Calculated properties

crystal, space group, case, functional, largest atomic shift in the host crystal [Å]
Cs2NaVI6, P-3m1, "neutral Cs interstitial, 30-atom cell", r2SCAN, 0.832
HfZr3Zn8, "P3m1, no. 156", "neutral Zn vacancy defect (Vac_Zn) (site 2 of 4), supercell of 36 atoms", r2SCAN, 0.157